Simulation summary

ordered BeHg₀.₅Zn₀.₅S₂ [P3m1] by DFT-PBEsol (remark: doubtful) → static dielectric constant κ 10.5
Al₂Te₆Zn₃ [R3] by r2SCAN+D4 → average electron effective mass 0.17 m₀
GeSi10C [P3m1], -3% biaxial strain in the (0001) plane, other dimensions held by DFT (LDA) → energy difference ΔE with respect to the unstrained lattice 26.03 meV per atom, average of the two in-plane principal stresses (tension taken as positive) -8.124 GPa
CaK₂S₄Ti [P2/m] by DFT-r2SCAN → average electron effective mass 0.82 m₀